Calculated properties

Zn2AlIn3Si2N8 [C2] was studied in HSE06, where its V/N equals 12.1 Å³/atom.